Re2Al [I4/mmm], C substituting for Al in an off-center position by r2SCAN + defect scattering theory (remark: not checked against measurements; spin-orbit coupling would change it) → orientationally averaged specific residual resistivity (dilute limit) 16.8 μΩ cm per at.%, specific residual resistivity along the a axis (dilute limit) 10.0 μΩ cm per at.%, c-axis residual resistivity per atomic percent in the dilute limit 30.4 μΩ cm per at.%
RuAl [Pm-3m], Si on Ru's site by RPBE + defect scattering theory (remark: not checked against measurements) → residual resistivity per atomic percent in the dilute limit 8.05 μΩ cm per at.%
Al3Li [Pm-3m], Al on the Li site by PBEsol + defect scattering theory (remark: not checked against measurements) → residual resistivity per atomic percent in the dilute limit 1.72 μΩ cm per at.%
Rh [Fm-3m], interstitial C by r2SCAN + defect scattering theory → residual resistivity per atomic percent in the dilute limit 1.59 μΩ cm per at.%